Formula, Space group, Method, Theoretical electronic band gap [eV]
Th3Bi2La5SbO8Te, P4mm, HSE, 0.37
sodium aluminum bismuth antimonide (NaAlBiSb3), Pnma, HSE, 0.40
RbLi2I2Br, P-4m2, DD-r2SCANH with spin-orbit coupling, 6.25
tantalum vanadium oxide (Ta5V7O24), Pm, r2SCAN+U, 0.38